* second transition state in the aqueous oxidation of the Si-H bond of SiH2(GeH3)-H (a cluster model of SiGe) by HO2⁻, 3 further explicit waters, etchant at 1 mol/L, multistep oxidation; at this point: H-O forms, Si-H breaks, O-O breaks and H transfer: ωB97M-V/SMD//B3LYP-D4 (remark: probably too high, as this functional overestimates saddles with a long O-O bond) Wiberg bond index of the Si–H bond to the leaving group 0.52, IAO charge on the central Si atom 0.69 e, intrinsic atomic orbital (IAO) charge of the departing hydrogen -0.18 e
* the second intermediate in the aqueous cleavage of the Si-H bond of SiF3-H by HF, 3 further explicit waters, etchant at 1 mol/L, associative path; at this point: adduct: ωB97M-V/SMD//B3LYP-D4 Wiberg bond index of the Si–H bond to the leaving group 0.79, IAO charge on the central Si atom 1.75 e, intrinsic atomic orbital (IAO) charge of the departing hydrogen -0.29 e, WBI of the newly formed Si–O bond 0.31
* the intermediate in the aqueous cleavage of the Si-H bond of Si(OSiH3)3-H (a cluster model of silicon's native oxide) by HF with acetic acid, 3 further explicit waters, etchant at 1 mol/L, its parts already together, associative path; at this point: adduct: ωB97M-V/SMD//B3LYP-D4 Wiberg bond index of the Si–H bond to the leaving group 0.82, IAO charge on the central Si atom 1.63 e, intrinsic atomic orbital (IAO) charge of the departing hydrogen -0.23 e, WBI of the newly formed Si–F bond 0.40
* the second transition state in the aqueous cleavage of the Si-H bond of Si(SiH3)2(OH)-H (a cluster model of silicon) by HF, 3 further explicit waters, etchant at 1 mol/L, associative path; at this point: Si-H breaks and H transfer: ωB97M-V/SMD//B3LYP-D4 Wiberg bond index of the Si–H bond to the leaving group 0.35, IAO charge on the central Si atom 1.00 e, intrinsic atomic orbital (IAO) charge of the departing hydrogen -0.30 e
* second transition state in the aqueous oxidation of the Si-H bond of Si(SiH3)3-H (a cluster model of silicon) by ClO⁻, 3 further explicit waters, etchant at 1 mol/L, multistep oxidation; at this point: H-O forms, Si-H breaks and O-Cl breaks: ωB97M-V/SMD//B3LYP-D4 Wiberg bond index of the Si–H bond to the leaving group 0.63, IAO charge on the central Si atom 0.36 e, intrinsic atomic orbital (IAO) charge of the departing hydrogen -0.09 e
* the first transition state in the aqueous cleavage of the Si-H bond of Si(SiH3)(NH2)(OH)-H (a cluster model of silicon with nitrogen) by HF, 3 further explicit waters, etchant at 1 mol/L, associative path; at this point: Si-F forms and Si-O forms: ωB97M-V/SMD//B3LYP-D4 Wiberg bond index of the Si–H bond to the leaving group 0.84, IAO charge on the central Si atom 1.16 e, intrinsic atomic orbital (IAO) charge of the departing hydrogen -0.21 e
* the second transition state in the aqueous cleavage of the Si-H bond of Si(OH)-H on an edge of a ten-atom cage cut from silicon and capped with H, as on a (100) face (a cluster model of silicon) by HF, 3 further explicit waters, etchant at 1 mol/L, associative path; at this point: Si-H breaks and H transfer: ωB97M-V/SMD//B3LYP-D4 Wiberg bond index of the Si–H bond to the leaving group 0.37, IAO charge on the central Si atom 1.04 e, intrinsic atomic orbital (IAO) charge of the departing hydrogen -0.30 e
* intermediate in the aqueous cleavage of the Si-H bond of SiH-H on an edge of a ten-atom cage cut from silicon and capped with H, as on a (100) face (a cluster model of silicon) by F⁻, 3 further explicit waters, etchant at 1 mol/L, associative path; at this point: adduct: ωB97M-V/SMD//B3LYP-D4 Wiberg bond index of the Si–H bond to the leaving group 0.92, IAO charge on the central Si atom 0.49 e, intrinsic atomic orbital (IAO) charge of the departing hydrogen -0.15 e, WBI of the newly formed Si–F bond 0.23
* intermediate in the aqueous cleavage of the Si-H bond of SiH(SiH3)2-H (a cluster model of silicon) by HF2⁻, 2 further explicit waters, etchant at 1 mol/L, associative path; at this point: adduct: ωB97M-V/SMD//B3LYP-D4 Wiberg bond index of the Si–H bond to the leaving group 0.78, IAO charge on the central Si atom 0.39 e, intrinsic atomic orbital (IAO) charge of the departing hydrogen -0.27 e, WBI of the newly formed Si–F bond 0.24
* second transition state in the aqueous cleavage of the Si-H bond of Si(OSiH3)3-H (a cluster model of silicon's native oxide) by water, 3 further explicit waters, in pure water, associative path; at this point: Si-H breaks and H transfer: ωB97M-V/SMD//B3LYP-D4 Wiberg bond index of the Si–H bond to the leaving group 0.34, IAO charge on the central Si atom 1.79 e, intrinsic atomic orbital (IAO) charge of the departing hydrogen -0.27 e
* transition state in the aqueous cleavage of the Si-H bond of SiH(SiH3)2-H (a cluster model of silicon) by HCl, 3 further explicit waters, etchant at 1 mol/L, its parts already together, direct path with no adduct; at this point: Si-Cl forms, Si-H breaks and 2 H transfers: ωB97M-V/SMD//B3LYP-D4 Wiberg bond index of the Si–H bond to the leaving group 0.39, IAO charge on the central Si atom 0.31 e, intrinsic atomic orbital (IAO) charge of the departing hydrogen -0.20 e, Wiberg bond order (WBO) of the forming silicon–chlorine bond 0.40
* first transition state in the aqueous oxidation of the Si-H bond of Si-H at a corner of a ten-atom cage cut from silicon and capped with H, as on a (111) face (a cluster model of silicon) by HO2⁻, 3 further explicit waters, etchant at 1 mol/L, multistep oxidation; at this point: Si-O forms: ωB97M-V/SMD//B3LYP-D4 Wiberg bond index of the Si–H bond to the leaving group 0.90, IAO charge on the central Si atom 0.23 e, intrinsic atomic orbital (IAO) charge of the departing hydrogen -0.13 e, Wiberg bond order (WBO) of the forming silicon–oxygen bond 0.22
* first transition state in the aqueous cleavage of the Si-H bond of Si(SiH3)2F-H (a cluster model of silicon) by water, 3 further explicit waters, in pure water, associative path; at this point: Si-O forms and 2 H transfers: ωB97M-V/SMD//B3LYP-D4 Wiberg bond index of the Si–H bond to the leaving group 0.90, IAO charge on the central Si atom 0.73 e, intrinsic atomic orbital (IAO) charge of the departing hydrogen -0.17 e, Wiberg bond order (WBO) of the forming silicon–oxygen bond 0.50
* intermediate in the aqueous cleavage of the Si-H bond of SiH(GeH3)F-H (a cluster model of SiGe) by HF2⁻, 3 further explicit waters, etchant at 1 mol/L, associative path; at this point: adduct: ωB97M-V/SMD//B3LYP-D4 Wiberg bond index of the Si–H bond to the leaving group 0.91, IAO charge on the central Si atom 0.99 e, intrinsic atomic orbital (IAO) charge of the departing hydrogen -0.19 e
* the second transition state in the aqueous cleavage of the Si-H bond of SiH(SiH3)2-H (a cluster model of silicon) by H2F3⁻, 3 further explicit waters, etchant at 1 mol/L, associative path; at this point: Si-H breaks and 2 H transfers: ωB97M-V/SMD//B3LYP-D4 Wiberg bond index of the Si–H bond to the leaving group 0.36, IAO charge on the central Si atom 0.60 e, intrinsic atomic orbital (IAO) charge of the departing hydrogen -0.31 e
* intermediate in the aqueous cleavage of the Si-H bond of SiH(SiH3)2-H (a cluster model of silicon) by F⁻ with NH4⁺, 3 further explicit waters, etchant at 1 mol/L, its parts already together, associative path; at this point: adduct: ωB97M-V/SMD//B3LYP-D4 Wiberg bond index of the Si–H bond to the leaving group 0.78, IAO charge on the central Si atom 0.39 e, intrinsic atomic orbital (IAO) charge of the departing hydrogen -0.27 e, WBI of the newly formed Si–F bond 0.24
* the first transition state in the aqueous cleavage of the Si-H bond of Si(GeH3)(SiH3)(OH)-H (a cluster model of SiGe) by F⁻, 3 further explicit waters, etchant at 1 mol/L, associative path; at this point: Si-F forms: ωB97M-V/SMD//B3LYP-D4 Wiberg bond index of the Si–H bond to the leaving group 0.88, IAO charge on the central Si atom 0.84 e, intrinsic atomic orbital (IAO) charge of the departing hydrogen -0.19 e, Wiberg bond order (WBO) of the forming silicon–fluorine bond 0.18
* the first transition state in the aqueous cleavage of the Si-H bond of Si(SiH3)(PH2)(OH)-H (a cluster model of silicon with phosphorus) by water, 3 further explicit waters, in pure water, associative path; at this point: Si-O forms and 2 H transfers: ωB97M-V/SMD//B3LYP-D4 Wiberg bond index of the Si–H bond to the leaving group 0.86, IAO charge on the central Si atom 1.00 e, intrinsic atomic orbital (IAO) charge of the departing hydrogen -0.20 e, Wiberg bond order (WBO) of the forming silicon–oxygen bond 0.48
* first transition state in the aqueous oxidation of the Si-H bond of Si(SiH3)(PH2)(OH)-H (a cluster model of silicon with phosphorus) by peracetic acid, 3 further explicit waters, etchant at 1 mol/L, multistep oxidation; at this point: Si-O forms and 2 H transfers: ωB97M-V/SMD//B3LYP-D4 Wiberg bond index of the Si–H bond to the leaving group 0.85, IAO charge on the central Si atom 0.89 e, intrinsic atomic orbital (IAO) charge of the departing hydrogen -0.18 e, Wiberg bond order (WBO) of the forming silicon–oxygen bond 0.26
* the intermediate in the aqueous oxidation of the Si-H bond of Si(OSiH3)3-H (a cluster model of silicon's native oxide) by H2O2 with HCl, 3 further explicit waters, etchant at 1 mol/L, its parts already together, multistep oxidation; at this point: adduct: ωB97M-V/SMD//B3LYP-D4 Wiberg bond index of the Si–H bond to the leaving group 0.80, IAO charge on the central Si atom 1.61 e, intrinsic atomic orbital (IAO) charge of the departing hydrogen -0.22 e
* first transition state in the aqueous oxidation of the Si-H bond of Si(SiH3)(OH)2-H (a cluster model of silicon) by peracetic acid, 3 further explicit waters, etchant at 1 mol/L, multistep oxidation; at this point: Si-O forms and 3 H transfers: ωB97M-V/SMD//B3LYP-D4 Wiberg bond index of the Si–H bond to the leaving group 0.82, IAO charge on the central Si atom 1.21 e, intrinsic atomic orbital (IAO) charge of the departing hydrogen -0.22 e, Wiberg bond order (WBO) of the forming silicon–oxygen bond 0.36
* the intermediate in the aqueous oxidation of the Si-H bond of Si(GeH3)(SiH3)(OH)-H (a cluster model of SiGe) by H2O2, 3 further explicit waters, etchant at 1 mol/L, multistep oxidation; at this point: adduct: ωB97M-V/SMD//B3LYP-D4 Wiberg bond index of the Si–H bond to the leaving group 0.77, IAO charge on the central Si atom 0.80 e, intrinsic atomic orbital (IAO) charge of the departing hydrogen -0.27 e
* the first intermediate in the aqueous cleavage of the Si-H bond of Si(SiH3)(SnH3)(OH)-H (a cluster model of SiGeSn) by OH⁻, 3 further explicit waters, etchant at 1 mol/L, associative path; at this point: adduct: ωB97M-V/SMD//B3LYP-D4 Wiberg bond index of the Si–H bond to the leaving group 0.75, IAO charge on the central Si atom 0.81 e, intrinsic atomic orbital (IAO) charge of the departing hydrogen -0.28 e
* the intermediate in the aqueous cleavage of the Si-H bond of Si(SiH3)(CH3)(OH)-H (a cluster model of silicon with carbon) by water, 3 further explicit waters, in pure water, associative path; at this point: adduct: ωB97M-V/SMD//B3LYP-D4 Wiberg bond index of the Si–H bond to the leaving group 0.75, IAO charge on the central Si atom 1.12 e, intrinsic atomic orbital (IAO) charge of the departing hydrogen -0.30 e